Calculated properties

YAlGeO5 [Pbam, orthorhombic], Ge-site Si, 1 in 4 by MACE-MPA-0 (machine-learned potential) → substitution energy -2.92 eV
Ag2HgGeS3Se [Cm, monoclinic], Hg-site In, 1 in 4 by r²SCAN (remark: doubtful) → substitution energy -0.46 eV